Simulation summary

BiSb6As in R3m / SCAN (remark: doubtful) / alloy formation enthalpy from the R-3m parent compounds BiSb3 and Sb3As: 6.177 meV per atom